{"compound": "tetragonal LaRuVSi2", "space_group": "I-4m2, tetragonal", "method": "r2SCAN+SOC", "density of states within about 0.2 eV of the Fermi energy [states/eV per atom]": 0.682, "highest spin moment of any atom [μ_B]": 1.247, "max. abs. orbital moment on a single atom [μ_B]": 0.009}
{"compound": "hexagonal NiGe", "space_group": "P6_3/mmc, hexagonal", "method": "PBEsol", "density of states within about 0.2 eV of the Fermi energy [states/eV per atom]": 0.476, "mean Fermi speed [10⁵ m/s]": 6.814, "energy relative to the P213 phase [meV/atom]": -98.39}
{"compound": "Fe3C", "space_group": "P6322", "system": "-1.5% biaxial strain in the (0001) plane", "method": "MS0", "density of states within about 0.2 eV of the Fermi energy [states/eV per atom]": 0.586, "spin polarisation of the electronic states near the Fermi level [%]": -28.03, "highest spin moment of any atom [μ_B]": 2.173}
{"compound": "orthorhombic ZrTaNb6", "space_group": "Amm2, orthorhombic", "method": "HSE06", "density of states within about 0.2 eV of the Fermi energy [states/eV per atom]": 1.103}
{"compound": "trigonal SrW2O6", "space_group": "P-31m, trigonal", "system": "in the unit cell of CaW2O6", "method": "WC", "density of states within about 0.2 eV of the Fermi energy [states/eV per atom]": 0.884}
{"compound": "rhombohedral NbS2", "space_group": "R-3m, rhombohedral", "system": "uniaxially strained by -1% along [11-20]", "method": "rVV10", "density of states within about 0.2 eV of the Fermi energy [states/eV per atom]": 0.645, "mean Fermi speed [10⁵ m/s]": 4.089, "E_strained − E_unstrained [meV/atom]": 0.768, "uniaxial stress σ (positive in tension) [GPa]": -1.280}
{"compound": "TaNbVN3", "space_group": "P3m1", "system": "+0.5% biaxial strain in the (0001) plane", "method": "SCAN", "density of states within about 0.2 eV of the Fermi energy [states/eV per atom]": 0.094}
{"compound": "tetragonal Sn4HgSe5", "space_group": "I4/mmm, tetragonal", "method": "HSE06", "density of states within about 0.2 eV of the Fermi energy [states/eV per atom]": 0.204}